surface-fluorinated monoclinic ZrO2(-111) (F coverage: 18.0 atoms/nm²), reaction Zr* + 4 F* + 2 CH3COOH(g) → Zr vacancy + ZrF2(CH3COO)2(g) + 2 HF(g) at a top Zr atom (originally bonded to 6 F; already out on the surface, 6.4 Å from its lattice site), in a rebuilt form of the surface, 1.33 nm² cell
functional: rev-vdW-DF2//r²SCAN+rVV10
remark: r2SCAN+rVV10 missed its lab check on which materials etch; the surface has many rebuilt forms, and lower ones may exist; the surface is metastable, as it has a lower form
overall reaction energy per atom removed: 2.32 eV